Task: estimate the rev-vdW-DF2 result for an ordered monolayer of the carboxylic acid C8H8O2 (R-COOH → RCOO* + H*, R = benzyl, H* on a surface anion) on bare anatase TiO2(101) slab (molecules packed at 3.45 per nm², 2 to a cell) (remark: not checked against measurements).
Answer: reaction energy per molecule (from the uncoated surface and the gas, negative if favourable) -1.71 eV and reaction energy per area (from the uncoated surface and the gas, negative if favourable) -5.9 eV/nm²